Ba2Pd2Al (C2/c) by DFT (r2SCAN) → ε_2 at 3 eV excluding the intraband (Drude) term 6.9, ε_2 at 5 eV excluding the intraband (Drude) term 4.5
ordered SrZnSn₀.₅Si₀.₅ (P-6m2) by DFT (r2SCAN) → ε_2 at 0.5 eV excluding the intraband (Drude) term 8.7, ε_2 at 0.75 eV excluding the intraband (Drude) term 2.8, ε_2 at 1 eV excluding the intraband (Drude) term 0.42, ε_2 at 1.25 eV excluding the intraband (Drude) term 23, ε_2 at 1.5 eV excluding the intraband (Drude) term 21, ε_2 at 2 eV excluding the intraband (Drude) term 20
Sr2FeZrO6 (Fm-3m) by r2SCAN+U → ε_2 at 3 eV excluding the intraband (Drude) term 0.64, ε_2 at 5 eV excluding the intraband (Drude) term 1.6
SnPt₃Y (I4mm) by DFT (r2SCAN) → ε_2 at 3 eV excluding the intraband (Drude) term 12, ε_2 at 5 eV excluding the intraband (Drude) term 6.3
Ag₃Pt₄ (Cm) by DFT (r2SCAN) → ε_2 at 3 eV excluding the intraband (Drude) term 11, ε_2 at 5 eV excluding the intraband (Drude) term 4.9
Ag₂Ir₄B₃ (Amm2) by DFT (r2SCAN) → ε_2 at 3 eV excluding the intraband (Drude) term 17, ε_2 at 5 eV excluding the intraband (Drude) term 9.0
Pt₂Ca₃Sb₃ (Cmcm) by DFT (r2SCAN) → ε_2 at 0.5 eV excluding the intraband (Drude) term 17, ε_2 at 0.75 eV excluding the intraband (Drude) term 14, ε_2 at 1 eV excluding the intraband (Drude) term 14, ε_2 at 1.25 eV excluding the intraband (Drude) term 13, ε_2 at 1.5 eV excluding the intraband (Drude) term 13, ε_2 at 2 eV excluding the intraband (Drude) term 15
BiGa₃Au₄La₂ (P-4m2) by DFT (r2SCAN) → ε_2 at 0.5 eV excluding the intraband (Drude) term 85, ε_2 at 0.75 eV excluding the intraband (Drude) term 38, ε_2 at 1 eV excluding the intraband (Drude) term 25, ε_2 at 1.25 eV excluding the intraband (Drude) term 26, ε_2 at 1.5 eV excluding the intraband (Drude) term 23, ε_2 at 2 eV excluding the intraband (Drude) term 18
AgRh₂B (R-3m) by DFT (r2SCAN) → ε_2 at 3 eV excluding the intraband (Drude) term 11, ε_2 at 5 eV excluding the intraband (Drude) term 6.5
TlAuBr3 (Cmc21) by r2SCAN+rVV10 → ε_2 at 3 eV excluding the intraband (Drude) term 1.5, ε_2 at 5 eV excluding the intraband (Drude) term 5.8
PdAuSn2 (P-3m1) by DFT (r2SCAN) → ε_2 at 3 eV excluding the intraband (Drude) term 7.8, ε_2 at 5 eV excluding the intraband (Drude) term 4.6
Mg5Ag3In (P63/mcm) by DFT (r2SCAN) → ε_2 at 0.5 eV excluding the intraband (Drude) term 130, ε_2 at 0.75 eV excluding the intraband (Drude) term 65, ε_2 at 1 eV excluding the intraband (Drude) term 50, ε_2 at 1.25 eV excluding the intraband (Drude) term 44, ε_2 at 1.5 eV excluding the intraband (Drude) term 34, ε_2 at 2 eV excluding the intraband (Drude) term 15